Simulation summary

RbC₄O₃N₂H₄Cl (space group P2₁/c), face: (1 1 1) / r2SCAN / area fraction of {111} facets in the Wulff shape: 13 %